First-principles data

gas-phase adduct of HfI4 with H2O2 preceding protonolysis to Hf(OOH)I3 and HI, singlet | ωB97X-D3(BJ) | interatomic distance R(Hf-I) for the bond cleaved during the reaction: 2.70 Å | Hf-I MBO (bond broken on reaction): 1.06 | interatomic distance R(H-O) for the bond cleaved during the reaction: 0.98 Å | H-O MBO (bond broken on reaction): 0.92 | r(Hf–O) for the bond made in the reaction: 2.36 Å | bond order (Mayer) of the Hf–O bond formed on going from reactants to products: 0.34